Crystal	Symmetry	Method	Enthalpy of formation [eV/atom]
In4GaTe5	C2/m, no. 12	PBEsol	-0.27